With LDA, we obtain for MoRuAu [#42] a theoretical bandgap of 0.00 eV. With PBEsol, we obtain for Ti4Mo3Rh [#47] a theoretical bandgap of 0.00 eV. With HSEsol, we obtain for BaGeS2 [#6] a theoretical bandgap of 1.56 eV. With HSE12, we obtain for Mg2YSi2 [P4/mmm] a theoretical bandgap of 0.00 eV. Calculations on K2ZrTaO6 [Fm-3m] with HSE06 yield a theoretical bandgap of 0.00 eV. With HSE06, we obtain for RuRh2Pt [I-4m2] (+1% uniaxial strain along [001]) a theoretical bandgap of 0.00 eV. With HSE06, we obtain for Ga2Al2PAs3 [#156] a theoretical bandgap of 1.85 eV. Experimentally, Cr (bcc, Im-3m) has a band gap of 0 eV (a metal, no gap). Calculations on A15 Cr with HISS yield a theoretical bandgap of 0.00 eV. With r2SCAN+rVV10, we obtain for Y2HfO5 [#63] (in the unit cell of La2HfO5) a theoretical bandgap of 4.15 eV. With HISS, we obtain for WF3 [C2/m] (+0.8% biaxial strain in the (001) plane) a theoretical bandgap of 1.30 eV. Calculations on NbTiGe [I4/mmm] with HSE12s yield a theoretical bandgap of 0.00 eV. With HLE16, we obtain for LiNbPtCd [#216] (remark: doubtful: the gap is so narrow that the bands may be crossed or inverted) a theoretical bandgap of 0.07 eV. With HSE06, we obtain for Nb10CoIr [C2/m] a theoretical bandgap of 0.00 eV. With HSE06, we obtain for SiSn [#186] (-0.5% (0001) biaxial strain) a theoretical bandgap of 0.99 eV. Calculations on Ga4PAs2Sb [Amm2] with HSE06 yield a theoretical bandgap of 0.52 eV. Calculations on Pb2S3 [R-3m] (on the lattice of Sn2S3) with HISS+SOC yield a theoretical bandgap of 0.00 eV.